When C on O's site next to Si on Hf's site in HfO2 in Pca21 (charge -2, at a 4-fold site of O, C1 symmetry) is calculated with HSE06 at r2SCAN's lattice, the average distance between the defect Si atom and 2 neighboring O atoms is 1.691 Å and the C-Si bond distance at the defect site is 1.850 Å. When the fluorine–silicon complex (FO–SiY) in bixbyite Y2O3 (charge state -1, C1 symmetry) is calculated with HSE06 at r2SCAN's lattice, the average distance between the defect Si atom and 2 neighboring O atoms is 1.708 Å and the average distance between the defect F atom and 2 neighboring Y atoms is 2.204 Å. When the fluorine–silicon complex (FO–SiHf) in Hf1 O4 Zr1 in Pc (orthorhombic (polar), (001) planes occupied alternately by Hf and Zr, defect charge -1, O site with CN = 4, C1 local symmetry) is calculated with RPBE at r2SCAN's lattice, the average distance between the defect Si atom and 2 neighboring O atoms is 1.797 Å and the F-Hf bond distance at the defect site is 2.120 Å.